MACE-MPA-0 (machine-learned potential) predicts that YbPt5 (space group P6/mmm) (+0.8% uniaxial strain along [0001]) has an energy relative to the unstrained cell of 0.875 meV/atom and a uniaxial stress, positive in tension of 1.904 GPa.
r2SCAN predicts that ordered Cu2HgSn0.5Ge0.5Se4 (space group Amm2) (+2.25% shear strain between [010] and [100]) has an energy relative to the unstrained cell of 0.452 meV/atom and a shear stress of 0.295 GPa.
SevenNet-l3i5 (machine-learned potential) gives LiYbAg2Sb2 (space group P-3m1) (-3% biaxial strain in the (0001) plane) an energy relative to the unstrained cell of 11.46 meV/atom and a mean in-plane stress, positive in tension of -2.699 GPa.
MACE-MPA-0 (machine-learned potential) gives Al6C3N2 (space group R-3m) (-0.5% uniaxial strain along [1-100]) an energy relative to the unstrained cell of 0.243 meV/atom and a uniaxial stress, positive in tension of -1.358 GPa.
PBEsol predicts that La3CuSnSe7 (space group P63) (-1% biaxial strain in the (0001) plane) has an energy relative to the unstrained cell of 1.388 meV/atom and a mean in-plane stress, positive in tension of -0.833 GPa.
SevenNet-l3i5 (machine-learned potential) gives YGeTaO6 (space group P312) (-3% biaxial strain in the (0001) plane, other dimensions held) an energy relative to the unstrained cell of 31.55 meV/atom and a mean in-plane stress, positive in tension of -14.23 GPa.
PET-MAD-S 1.6 (machine-learned potential) predicts that MoP (space group P-6m2) (-1% biaxial strain in the (11-20) plane) has an energy relative to the unstrained cell of 3.979 meV/atom and a mean in-plane stress, positive in tension of -4.568 GPa.
EAM (force field) gives CoNi4 (space group R-3m) (+1.2% uniaxial strain along [0001]) an energy relative to the unstrained cell of 1.573 meV/atom and a uniaxial stress, positive in tension of 3.792 GPa.
MACE-MPA-0 (machine-learned potential) predicts that ordered Ta0.5Nb0.5Pd2 (space group Cmmm) (-2% biaxial strain in the (001) plane) has an energy relative to the unstrained cell of 19.47 meV/atom and a mean in-plane stress, positive in tension of -10.02 GPa.
r2SCAN predicts that V2W2Mo3 (space group C2/m) (-2.25% biaxial strain in the (001) plane) has an energy relative to the unstrained cell of 22.85 meV/atom and a mean in-plane stress, positive in tension of -10.99 GPa.
PET-OMat-S (machine-learned potential) predicts that RuCo2CuAl4 (space group I4/mmm) (+1.5% biaxial strain in the (001) plane) has an energy relative to the unstrained cell of 3.073 meV/atom and a mean in-plane stress, positive in tension of 2.522 GPa.
MACE-MPA-0 (machine-learned potential) predicts that Cr2TaMoC4 (space group Pmm2) (+1.5% uniaxial strain along [010], other dimensions held) has an energy relative to the unstrained cell of 4.162 meV/atom and a uniaxial stress, positive in tension of 9.075 GPa.
PET-OMAD-S (machine-learned potential) gives ordered Ga0.25Al0.75As0.25Sb0.75 (space group P3m1) (-1% biaxial strain in the (10-10) plane) an energy relative to the unstrained cell of 1.810 meV/atom and a mean in-plane stress, positive in tension of -1.056 GPa.
PBEsol predicts that ordered PbS0.25Se0.25Te0.5 (space group Imma) (+4.5% shear strain between [010] and [001]) has an energy relative to the unstrained cell of 3.111 meV/atom and a shear stress of 0.735 GPa.
SevenNet-0 (machine-learned potential) predicts that SrAlGeH (space group P3m1) (+2% biaxial strain in the (10-10) plane, other dimensions held) has an energy relative to the unstrained cell of 4.258 meV/atom and a mean in-plane stress, positive in tension of 1.622 GPa.
PET-MAD-S 1.6+D3(BJ) (machine-learned potential) predicts that ordered In0.75Al0.25P0.75As0.25 (space group P3m1) (-0.75% biaxial strain in the (0001) plane) has an energy relative to the unstrained cell of 1.272 meV/atom and a mean in-plane stress, positive in tension of -1.115 GPa.
SevenNet-l3i5 (machine-learned potential) predicts that Al5Sb3Se3 (space group Pmm2) (+1.6% uniaxial strain along [010]) has an energy relative to the unstrained cell of 1.185 meV/atom and a uniaxial stress, positive in tension of 0.799 GPa.
PET-OMat-S (machine-learned potential) gives SrLu2HfO6 (space group R-3) (+1% biaxial strain in the (0001) plane) an energy relative to the unstrained cell of 2.885 meV/atom and a mean in-plane stress, positive in tension of 3.017 GPa.
MACE-MPA-0 (machine-learned potential) predicts that In7Te (space group Fm-3m) (+0.75% uniaxial strain along [110]) has an energy relative to the unstrained cell of 0.054 meV/atom and a uniaxial stress, positive in tension of 0.074 GPa.
SevenNet-l3i5 (machine-learned potential) gives InAl6P7 (space group R3m) (+2% uniaxial strain along [11-20], other dimensions held) an energy relative to the unstrained cell of 3.573 meV/atom and a uniaxial stress, positive in tension of 2.624 GPa.
rigid-ion Morse (force field) gives pseudobrookite Sc2TiO5 (+1.6% biaxial strain in the (001) plane) an energy relative to the unstrained cell of 7.410 meV/atom and a mean in-plane stress, positive in tension of 5.654 GPa.
r2SCAN gives Fr9Bi2Sb (space group Immm) (-2.25% biaxial strain in the (010) plane, other dimensions held) an energy relative to the unstrained cell of 3.957 meV/atom and a mean in-plane stress, positive in tension of -0.552 GPa.
PBEsol predicts that Pb6CdSTe6 (space group R3m) (+0.5% biaxial strain in the (0001) plane) has an energy relative to the unstrained cell of 0.288 meV/atom and a mean in-plane stress, positive in tension of 0.316 GPa.
PET-MAD-S 1.6 (machine-learned potential) gives ordered Mg0.5Cd0.25Zn0.25O (space group P3m1) (+2.4% biaxial strain in the (0001) plane, other dimensions held) an energy relative to the unstrained cell of 11.66 meV/atom and a mean in-plane stress, positive in tension of 5.786 GPa.